Simulation summary

Compound  Symmetry  lab value  Method  Result
SnZnSe2  R-3m, No. 166  -  MACE-MPA-0 (machine-learned potential)  shear modulus (VRH average) 17.22 GPa; VRH-averaged elastic modulus E 46.97 GPa; elastic constant C11 71.52 GPa; elastic constant C12 49.33 GPa; elastic constant C13 46.55 GPa; elastic constant C33 91.40 GPa
BaSrTi2O6  Fm-3m, No. 225  -  DFT-LDA  shear modulus (VRH average) 125.1 GPa; VRH-averaged elastic modulus E 309.9 GPa; elastic constant C11 362.2 GPa; elastic constant C12 115.5 GPa; elastic constant C44 126.3 GPa
HfZrS3Se  P3m1, No. 156  -  MACE-MPA-0+D3(BJ) (machine-learned potential)  shear modulus (VRH average) 24.09 GPa; VRH-averaged elastic modulus E 60.30 GPa; elastic constant C11 140.6 GPa; elastic constant C12 26.99 GPa; elastic constant C13 10.41 GPa; elastic constant C33 45.33 GPa
Li2TaNbO6  P4/m, No. 83  -  SevenNet-l3i5 (machine-learned potential)  shear modulus (VRH average) 92.19 GPa; VRH-averaged elastic modulus E 227.7 GPa; elastic constant C11 223.3 GPa; elastic constant C12 105.4 GPa; elastic constant C13 47.79 GPa; elastic constant C33 474.4 GPa
PtCoSi4  R-3m, No. 166  -  SevenNet-l3i5 (machine-learned potential)  shear modulus (VRH average) 29.76 GPa; VRH-averaged elastic modulus E 83.84 GPa; elastic constant C11 192.5 GPa; elastic constant C12 123.3 GPa; elastic constant C13 134.7 GPa; elastic constant C33 210.9 GPa
WC-type TaN  -  TaN (hexagonal): Young's modulus 590 GPa  PET-OMat-S (machine-learned potential)  shear modulus (VRH average) 217.6 GPa; VRH-averaged elastic modulus E 538.2 GPa; elastic constant C11 644.1 GPa; elastic constant C12 197.6 GPa; elastic constant C13 154.1 GPa; elastic constant C33 771.0 GPa
Mg3Zn2O5  R-3m, No. 166  -  SevenNet-l3i5 (machine-learned potential)  shear modulus (VRH average) 72.66 GPa; VRH-averaged elastic modulus E 188.5 GPa; elastic constant C11 275.8 GPa; elastic constant C12 104.5 GPa; elastic constant C13 88.66 GPa; elastic constant C33 279.8 GPa
Mn3Co3Ga2  P-4m2, No. 115  -  PET-OMat-S (machine-learned potential)  shear modulus (VRH average) 47.38 GPa; VRH-averaged elastic modulus E 125.6 GPa; elastic constant C11 135.5 GPa; elastic constant C12 107.7 GPa; elastic constant C13 111.3 GPa; elastic constant C33 150.2 GPa
GeSi5  P3m1  -  GFN1-xTB (tight binding)  shear modulus (VRH average) 43.97 GPa; VRH-averaged elastic modulus E 112.1 GPa; elastic constant C11 148.6 GPa; elastic constant C12 54.19 GPa; elastic constant C13 46.42 GPa; elastic constant C33 155.9 GPa
NbW2O8  Cmmm, No. 65  -  CHGNet 0.3.0 (machine-learned potential)  shear modulus (VRH average) 97.64 GPa; VRH-averaged elastic modulus E 258.1 GPa; ν (Hill average) 0.322; longitudinal sound velocity vl (polycrystalline) 7.151 km s⁻¹; transverse sound velocity vt of the polycrystalline aggregate 3.667 km s⁻¹; Debye characteristic temperature from elastic data 530.7 K
MnFe3B4  Pm, No. 6  -  MACE-MPA-0 (machine-learned potential)  shear modulus (VRH average) 162.3 GPa; VRH-averaged elastic modulus E 391.1 GPa; ν (Hill average) 0.205; longitudinal sound velocity vl (polycrystalline) 7.862 km s⁻¹; transverse sound velocity vt of the polycrystalline aggregate 4.792 km s⁻¹; Debye characteristic temperature from elastic data 794.5 K
AsP  Cmc2_1, No. 36  -  rev-vdW-DF2  shear modulus (VRH average) 21.19 GPa; VRH-averaged elastic modulus E 52.65 GPa; ν (Hill average) 0.242